DFT results

| Crystal | Symmetry | Case | Functional | Remark | Result |
|---|---|---|---|---|---|
| InNiRuZr | F-43m | Hf$_\text{Zr}$ center, 1/8 substitution | HSE | - | density of states within about 0.4 eV of the Fermi energy 0.542 states/eV per atom |
| Ag$_{14}$PdPt | Amm2 | neutral Pt$_\text{Ag}$ center (site 5 of 7), supercell size: 32 atoms, reference: pure elements | rMS-RPBEl | doubtful: it includes the strain energy of another functional's geometry | formation energy 0.08 eV |